ordered Sn0.125Si0.875 (Cmm2), neutral interstitial Cu, supercell size: 24 atoms by MS2 (remark: doubtful) => total magnetization of the cell 0.306 μB, highest spin magnetic moment among all atomic sites 0.016 μB
LaB5C (P4mm), (110) surface, 11.8 Å film by DFT (LDA) (remark: doubtful: it includes the strain energy of another functional's geometry) => surface energy γ 2.41 J/m^2
Y3LuNi4Sb4 (P-43m) by DFT-PBEsol => computed E_gap 0.28 eV
Li3Ti8O16 (P-4m2), neutral interstitial N, supercell size: 27 atoms by DFT-PBEsol (remark: doubtful) => average DOS within approximately ±0.4 eV of the Fermi level 0.243 states/eV per atom
PtTeSe, atomically thin sheet by DFT (LDA) (remark: doubtful) => valence band maximum below the vacuum level 5.09 eV
FeB-type titanium monosilicide(001) surface (Pnma), d_slab = 7.5 Å by DFT-PBEsol => vacuum work function 4.19 eV
TaN (tantalum nitride), (11-20)-oriented slab, ≈10-Å-thick layer by DFT-PBEsol => average DOS within approximately ±0.2 eV of the Fermi level 0.433 states/eV per atom
fluorite-type strontium chloride, neutral interstitial H, supercell size: 24 atoms by PBE+D3(BJ) => total magnetization of the cell 1 μB, highest spin magnetic moment among all atomic sites 0.365 μB
NiAl (nickel monoaluminide) (R-3m), +1.6% biaxial epitaxial strain on (0001), i.e. {111} referred to the cubic parent cell by DFT-PBE => lattice parameter a 2.775 Å, c 11.63 Å
W3Mo (Immm), (010) surface, 4.5 Å film by DFT-PBE => vacuum work function 4.32 eV
thortveitite-type zinc pyrovanadate(110) surface, d_slab = 15.1 Å by LDA+U => valence band maximum below the vacuum level 7.66 eV
half-Heusler LuPtBi(110) surface (F-43m), d_slab = 11.8 Å by optB88-vdW => vacuum work function 4.07 eV
ordered FeS0.5Se0.5 (P4mm) by rev-vdW-DF2 => average DOS within approximately ±0.2 eV of the Fermi level 0.631 states/eV per atom, mean carrier speed at the Fermi energy 2.725 10⁵ m/s
TiNiSi2 (P4/mmm) by DFT-r2SCAN => average DOS within approximately ±0.4 eV of the Fermi level 0.468 states/eV per atom
AlN (Fm-3m), (001) surface, 8.1 Å film by revPBE (remark: doubtful: it includes the strain energy of another functional's geometry) => surface energy γ 1.08 J/m^2
delafossite copper indium oxide(11-20) surface (R-3m), d_slab = 8.3 Å by DFT-PBEsol => electron affinity 4.33 eV
MoRu7 (Cmm2), W atom occupying a Mo lattice site, 1-in-4 replacement by MACE-MPA-0 (machine-learned potential) => substitution energy E_sub -0.03 eV
SrTl (P4/mmm), K substituting for Sr, under +2.4% of biaxial strain in the (001) plane, 1 in 16 by DFT-PBEsol => average DOS within approximately ±0.4 eV of the Fermi level 0.585 states/eV per atom
LaPtIn (P-62m) by DFT-r2SCAN => average DOS within approximately ±0.4 eV of the Fermi level 0.645 states/eV per atom
BiSb7Te12 (R3m) by HSE03 (remark: doubtful: the step to a band edge, which was taken from another method's bands, may not hold here) => computed E_gap 0.00 eV
BiSb3Te6 (P1) by PBE+D3(BJ) => lattice parameter a 4.298 Å, unit-cell parameter b 7.455 Å, c 10.32 Å
InAlSn2O6 (R3), neutral In interstitial, 40-atom cell by DFT-PBEsol => maximum atomic displacement in the host lattice 0.824 Å
HfAsI (P3m1), neutral vacancy on the I sublattice, biaxially strained by -1% in the (0001) plane (ordered-cell indices), supercell of 27 atoms, chemical potentials of the pure elements by PBE+D3(BJ) (remark: doubtful) => ΔE_f 3.43 eV
NbWC(11-20) surface (P3m1), d_slab = 4.6 Å by DFT-PBEsol => surface energy γ 3.55 J/m^2